Computed values

Calculations on Zn4CdS3Se2 (space group #71) with r2SCAN meta-GGA yield a density of states within about 0.4 eV of the Fermi level of 0.209 states/eV per atom.

Calculations on a copper-on-iridium substitution (Cu_{Ir}) (site 2 of 2) in V3MnIr4 (space group #65) (1-in-16 replacement) with r²SCAN+rVV10 (remark: doubtful) yield a density of states within about 0.4 eV of the Fermi level of 0.727 states/eV per atom, a spin polarisation near the Fermi level of -21.01 %, a net spin moment of the cell of 1.513 μB and a largest spin moment on one atom of 3.401 μB.

With DFT (PBEsol), we obtain for Hf2WTiO8 (space group #6) a density of states within about 0.4 eV of the Fermi level of 0.395 states/eV per atom, a spin polarisation near the Fermi level of 18.21 % and a largest spin moment on one atom of 0.246 μB.

Calculations on a neutral Se vacancy (3-fold site) in Cr4SbSe8 (space group R-3m) (26-atom cell) with DFT (PBEsol) yield a density of states within about 0.4 eV of the Fermi level of 0.408 states/eV per atom, a spin polarisation near the Fermi level of 77.36 %, a net spin moment of the cell of 24.04 μB and a largest spin moment on one atom of 3.134 μB.

Calculations on the neutral zinc vacancy (V_{Zn}) (site 1 of 5) in Sr2Zn7In (space group #115) (calculated in a cell of 30 atoms) with r²SCAN+D4 yield a density of states within about 0.4 eV of the Fermi level of 0.458 states/eV per atom.

With r²SCAN+SOC, we obtain for a nitrogen-on-phosphorus substitution (N_{P}) (site 1 of 2) in Sc4P3Te (space group #194) (1-in-18 replacement) a density of states within about 0.4 eV of the Fermi level of 0.262 states/eV per atom.

Calculations on Pd7Al (space group #225) with BLYP yield a density of states within about 0.4 eV of the Fermi level of 1.145 states/eV per atom.

With HISS, we obtain for B substituting for C (next to 6 Zr) in ZrTaCSn (space group P-3m1) (1 in 8) a density of states within about 0.4 eV of the Fermi level of 0.286 states/eV per atom.